Compound, Space group, System, Functional, Remark, Result
Mg₂RhNiSb₂, Ibam, -, PBEsol, -, volume 18.6 Å³ per atom
TiTaCo2AlNi3, Pmm2, -, MACE-MPA-0 (machine-learned potential), -, volume 12.6 Å³ per atom
ordered Sn₀.₅Ge₁.₅SiN₄, C2/m, "neutral Si-on-Ge antisite (6-fold site), simulation box of 28 atoms", PBEsol, -, mean outward shift of the defect site's first shell of neighbours -0.062 Å; largest shift of a host atom 0.069 Å
ZrPdSb, Pnma, "neutral Pd vacancy, 24-atom cell, from the pure elements", LDA, doubtful: it includes the strain energy of another functional's geometry, formation energy 1.20 eV